Simulation summary

Within DD-PBE0 on HSE06 geometries, Ca on Ga's site next to Cl on O's site in beta-Ga2O3 (C2/m) (charge +1, spin 1/2, on the O site with 3 Ga at a mean 1.91 Å and the Ga site with 6 O at a mean 2.00 Å, about C1 symmetry, nucleus: Ca with 5 O at 2.11 to 2.36 Å and 1 Cl at 2.55 Å, part of the defect, 2.36 Å from the atom with the most spin) (remark: the sign means little, as η is near 1) is found to have a quadrupole coupling eQVzz/h of ⁴³Ca of -4.21 MHz.

Ca on Al's site next to Sc on Al's site in wurtzite AlN (P63mc) (charge 0, spin 1/2, about C1 symmetry, nucleus: Ca with 4 N at 2.18 to 2.23 Å, part of the defect, 2.23 Å from the atom with the most spin) was studied in DD-PBE0 on HSE06 geometries, where its quadrupole coupling eQVzz/h of ⁴³Ca equals -3.85 MHz and its net spin on the atom (in its Voronoi cell) equals 0.047 electrons.